| formula | system | theory | remark | bond dissociation energy at 0 K [eV] |
|---|---|---|---|---|
| the gas-phase dissociation PH(NEt2)2 → P(NEt2)2 + H | - | PBE0-D3(BJ)//ωB97X-D3(BJ) | not checked against measurements | 3.05 |
| gas-phase dissociation ScPhCl2 → ScCl2 + Ph | - | ωB97M-V//ωB97X-D3(BJ) | not checked against measurements; unsure, as CCSD(T) disagrees | 3.43 |
| removal of NH2 from gaseous WCl4(NH2) to leave WCl4 | - | CCSD(T)//ωB97X-D3(BJ) | not checked against measurements | 3.15 |
| the gas-phase dissociation SbCl2(NEtMe) → SbCl(NEtMe) + Cl | - | ωB97M-V//ωB97X-D3(BJ) | not checked against measurements | 3.49 |
| the gas-phase dissociation GaMe2(OAc) → GaMe2 + OAc | - | CCSD(T)//ωB97X-D3(BJ) | not checked against measurements | 5.17 |
| the gas-phase dissociation GeF(hmds) → GeF + hmds | hmds: bis(trimethylsilyl)amido | r²SCAN-D4//ωB97X-D3(BJ) | not checked against measurements | 3.88 |
| gas-phase dissociation Ge(Me-amd)2 → Ge(Me-amd) + Me-amd | Me-amd: N,N'-dimethylacetamidinato | PBE0-D3(BJ)//ωB97X-D3(BJ) | not checked against measurements | 2.93 |
| mono-THF adduct Co(CO)(NO)(thf) dissociating in the gas phase to Co(CO)(NO) and free tetrahydrofuran | thf: tetrahydrofuran | PBE0-D3(BJ)//ωB97X-D3(BJ) | not checked against measurements | 1.01 |
| homolysis of the WOCl3(py)–Cl bond in gas-phase WOCl4(py) | py: pyridine | PBE0-D3(BJ)//ωB97X-D3(BJ) | not checked against measurements | 2.42 |
| gas-phase dissociation TeCl(OtBu) → Te(OtBu) + Cl | - | CCSD(T)//ωB97X-D3(BJ) | not checked against measurements | 2.73 |
| gas-phase Pt(OH)(CF3COCHCOCF3) → Pt(OH) + CF3COCHCOCF3 | hfac: hexafluoroacetylacetonato | ωB97M-V//ωB97X-D3(BJ) | not checked against measurements | 3.53 |
| gas-phase dissociation AsCl2(NHtBu) → AsCl(NHtBu) + Cl | - | CCSD(T)//ωB97X-D3(BJ) | not checked against measurements | 3.31 |
| gas-phase dissociation BCl2(StBu) → BCl(StBu) + Cl | - | CCSD(T)//ωB97X-D3(BJ) | not checked against measurements | 4.91 |
| gas-phase dissociation SiCl3(hfac) → SiCl2(hfac) + Cl | hfac: hexafluoroacetylacetonato | r²SCAN-D4//ωB97X-D3(BJ) | not checked against measurements | 2.30 |
| gas-phase dissociation WMe6 → WMe5 + CH3 | - | CCSD(T)//ωB97X-D3(BJ) | not checked against measurements | 1.57 |
| gas-phase dissociation V(O)Et3 → V(O)Et2 + C2H5 | - | ωB97M-V//ωB97X-D3(BJ) | not checked against measurements | 1.93 |
| gas-phase dissociation Se(OH)(OtBu) → Se(OH) + OtBu | - | B2GP-PLYP-D3(BJ)//ωB97X-D3(BJ) | not checked against measurements | 2.53 |
| removal of SiH3 from gaseous Ta(SiH3)Cl4 to leave TaCl4 | - | CCSD(T)//ωB97X-D3(BJ) | not checked against measurements | 1.92 |
| gas-phase dissociation CrCp(NH2) → CrCp + NH2 | - | PBE0-D3(BJ)//ωB97X-D3(BJ) | not checked against measurements | 3.67 |
| the gas-phase dissociation Co(acac)(CO) → Co(CO) + acac | acac: acetylacetonato | B2GP-PLYP-D3(BJ)//ωB97X-D3(BJ) | not checked against measurements | 4.94 |
| gas-phase dissociation W(CO)4(NMe3) → W(CO)3(NMe3) + CO | - | ωB97M-V//ωB97X-D3(BJ) | not checked against measurements | 1.70 |
| gas-phase PtF(CH3COCHCOCH3) → PtF + CH3COCHCOCH3 | acac: acetylacetonato | PBE0-D3(BJ)//ωB97X-D3(BJ) | not checked against measurements | 3.83 |
| gas-phase dissociation LaCl2(NHtBu) → LaCl(NHtBu) + Cl | - | CCSD(T)//ωB97X-D3(BJ) | not checked against measurements | 5.28 |
| gas-phase dissociation AlMe2(NC4H8) → AlMe(NC4H8) + CH3 | ligand: pyrrolidino | CCSD(T)//ωB97X-D3(BJ) | not checked against measurements | 3.57 |
| the gas-phase dissociation BMe2(CH2SiMe3) → BMe2 + CH2SiMe3 | - | ωB97M-V//ωB97X-D3(BJ) | not checked against measurements | 4.57 |
| gas-phase dissociation CoCp(CO)(thf) → CoCp(thf) + CO | thf: tetrahydrofuran | B2GP-PLYP-D3(BJ)//ωB97X-D3(BJ) | not checked against measurements; a ground state's spin is unsure; spin-contaminated | 0.74 |
| the gas-phase dissociation ScH(tBu)2 → Sc(tBu)2 + H | - | ωB97M-V//ωB97X-D3(BJ) | not checked against measurements | 3.32 |
| gas-phase dissociation ScH(NMe2)2 → ScH(NMe2) + NMe2 | - | PBE0-D3(BJ)//ωB97X-D3(BJ) | not checked against measurements | 3.72 |
| the gas-phase dissociation YCl2(NiPr2) → YCl(NiPr2) + Cl | - | PBE0-D3(BJ)//ωB97X-D3(BJ) | not checked against measurements | 5.40 |
| gas-phase dissociation SbMe2(NHtBu) → SbMe2 + NHtBu | - | B2GP-PLYP-D3(BJ)//ωB97X-D3(BJ) | not checked against measurements | 2.56 |
| gas-phase dissociation Zr(NHtBu)(OMe)3 → Zr(NHtBu)(OMe)2 + OCH3 | - | r²SCAN-D4//ωB97X-D3(BJ) | not checked against measurements | 4.60 |
| gas-phase dissociation Mg(EtCp)(OH) → Mg(OH) + EtCp | - | r²SCAN-D4//ωB97X-D3(BJ) | not checked against measurements | 3.26 |